Calculated properties

Compound  Functional  Remark  Single-step barrier height in enthalpy at 298 K [kJ mol⁻¹]
gas-phase reaction SiCl3(NEt2) → SiCl3(NHEt) + C2H4  ωB97M(2)//PBE0-D3(BJ)  not checked against measurements  308.5